First-principles data

formula, space group, functional, d ln M/d ln V, hydrostatic bulk modulus [GPa]
Heusler AlTiZr2, -, r²SCAN, 0.70, 103
MnTi2Se2S2, C2/m, r²SCAN, 0.63, 62.8
orthorhombic CaFeN3, Pmma, r²SCAN, 0.71, 69.7
cubic GaHfRh2, Fm-3m, r²SCAN, 7.41, 202